Simulation summary

When B2 Co1 V3 (Pmm2) is calculated with r²SCAN, the density ρ is 6.42 g/cm3, the formation energy with respect to competing phases is 46 meV per atom, the cohesive energy of the solid is 5.80 eV/atom and the electronic DOS g(E_F) is 0.48 per eV per atom.
We ran HSE06 on B2 F7 Na1 (C2) and found that its calculated minimum vertical gap between the valence and conduction bands is 10.63 eV.